Calculated properties

When the band of the Si-H stretch of SiH bonded to three Si (one mode per cell) at the reacting site after the step Si2H6(g) → Si2H5* + H* (at two bonded surface atoms (bare Si and bare Si)) on otherwise H-passivated (110) surface of Si (slab model with a cell area of 1.3 nm²) is calculated with rev-vdW-DF2 (remark: the product may have lower forms), the average length of the bonds undergoing the stretching vibration is 1.509 Å.
When the band of the Si-O stretch of OH bonded to Si (mixed with the motion of the slab's own bonds; bend of OH bonded to Si; the highest in wavenumber of 3 such; one mode per cell) at the reacting site after the step O-H* + Si(nPr)(OMe)3 → O-Si(nPr)(OMe)2* + MeOH on OH-terminated α-cristobalite SiO2(101) with 4.9 single Si-OH groups per nm² (slab model with a cell area of 1.6 nm²) is calculated with GGA-PBEsol (remark: the product may have lower forms), the average length of the bonds undergoing the stretching vibration is 1.613 Å.